polar orthorhombic Hf0.5Zr0.5O2(111) thin film (space group Pca2_1) with platinum (111) top and bottom electrodes shorted together, 6 cation planes thick, ordered alloy, fcc Pt strained to fit the film, abrupt single-domain model, polarization counted from cubic fluorite, with 1/2 N added for each outermost cation at its top interface, polarized away from the top interface
functional: HSE06 band edges on the r²SCAN+rVV10 line-up
remark: this method missed its lab check; an electrode reconstructed
EC − EF at the interface that the polarisation points away from: 3.26 eV
φBn at the interface where P points from the film into the electrode: 2.83 eV
hole barrier height for polarization directed away from the interface: 2.45 eV
hole barrier height for polarization directed toward the interface: 2.88 eV

(0001)-oriented wurtzite-type AlN between Ru(0001) electrodes at zero bias, 8 cation planes thick, hcp Ru strained to fit the film, abrupt single-domain model, with 1/3 N added for each outermost cation at its top interface, polarized toward the top interface
functional: r²SCAN+rVV10
remark: the same calculation in HSE06 missed its lab check
EC − EF at the interface that the polarisation points away from: 3.10 eV
φBn at the interface where P points from the film into the electrode: 2.97 eV
hole barrier height for polarization directed away from the interface: 1.82 eV
hole barrier height for polarization directed toward the interface: 1.95 eV

zero-bias junction of FE Hf0.5Zr0.5O2(001) (Pca2_1) with N-terminated TiN(111) on both sides, thickness 8 cation planes, ordered alloy, rock-salt TiN strained to the film's in-plane lattice, abrupt single-domain, P relative to the cubic fluorite reference, top interface reduced by 1/2 O per outermost cation, P oriented away from the top interface
functional: HSE06 band edges on the r²SCAN+rVV10 line-up
remark: this method missed its lab check
EC − EF at the interface that the polarisation points away from: 2.87 eV
φBn at the interface where P points from the film into the electrode: 4.74 eV
hole barrier height for polarization directed away from the interface: 2.97 eV
hole barrier height for polarization directed toward the interface: 1.10 eV

a shorted capacitor of tetragonal (P4mm) KNbO3 (001) between Ir-ended IrAl(001) electrodes, 16 cation planes thick, ending in NbO2 below and KO above, CsCl-type IrAl strained to fit the film, abrupt single-domain model, polarized toward the top interface, reached by spontaneous reversal from the opposite polarity
functional: HSE06 band edges on the r²SCAN+rVV10 line-up
remark: this method missed its lab check; the electrode is strained by up to 6.1%; sensitive to the k-mesh; carriers spilled into the film in r2SCAN+rVV10, so barriers and fields reflect a pinned band edge, not the interface
EC − EF at the interface that the polarisation points away from: 0.35 eV
φBn at the interface where P points from the film into the electrode: -0.07 eV
hole barrier height for polarization directed away from the interface: 2.56 eV
hole barrier height for polarization directed toward the interface: 2.98 eV

zero-bias junction of FE Hf0.5Zr0.5O2(001) (Pca2_1) with Ta-terminated TaN(111) on both sides, 10-cation-layer ordered-alloy film, NaCl-type TaN coherently strained to it, single domain, atomically abrupt interfaces, cubic fluorite as the polarization reference
functional: HSE06 band edges on the r²SCAN+rVV10 line-up
remark: this method missed its lab check; an electrode reconstructed
EC − EF at the interface that the polarisation points away from: 1.46 eV
φBn at the interface where P points from the film into the electrode: 2.25 eV
hole barrier height for polarization directed away from the interface: 4.31 eV
hole barrier height for polarization directed toward the interface: 3.52 eV

a shorted capacitor of tetragonal (P4mm) BaTiO3 (001) between Pt(001) electrodes, 17 cation planes thick, ending in BaO, fcc Pt strained to fit the film, abrupt single-domain model, with Sr in place of all the outermost cations at its top interface, polarized toward the top interface
functional: HSE06 band edges on the r²SCAN+rVV10 line-up
remark: this method missed its lab check
EC − EF at the interface that the polarisation points away from: 1.07 eV
φBn at the interface where P points from the film into the electrode: 0.96 eV
hole barrier height for polarization directed away from the interface: 2.26 eV
hole barrier height for polarization directed toward the interface: 2.37 eV

zero-bias junction of FE ZrO2(001) (Pca2_1) with Ti-terminated TiN(111) on both sides, 8 cation planes thick, rock-salt TiN strained to fit the film, abrupt single-domain model, polarization counted from cubic fluorite, with 1/2 O removed for each outermost cation at its top interface, polarized away from the top interface
functional: PBEsol on r²SCAN+rVV10 geometries
remark: the same calculation in HSE06 missed its lab check
EC − EF at the interface that the polarisation points away from: 0.69 eV
φBn at the interface where P points from the film into the electrode: 0.54 eV
hole barrier height for polarization directed away from the interface: 3.19 eV
hole barrier height for polarization directed toward the interface: 3.34 eV

a shorted capacitor of polar (Pca21) Hf0.5Zr0.5O2 (001) between O-ended IrO2(100) electrodes, 8 cation planes thick, ordered alloy, rutile IrO2 strained to fit the film, abrupt single-domain model, polarization counted from cubic fluorite, with 1 O added for each outermost cation at its top interface, polarized away from the top interface
functional: TASK on r²SCAN+rVV10 geometries
remark: the same calculation in HSE06 missed its lab check; the film became distorted at an interface
EC − EF at the interface that the polarisation points away from: 4.50 eV
φBn at the interface where P points from the film into the electrode: 2.29 eV
hole barrier height for polarization directed away from the interface: 0.86 eV
hole barrier height for polarization directed toward the interface: 3.06 eV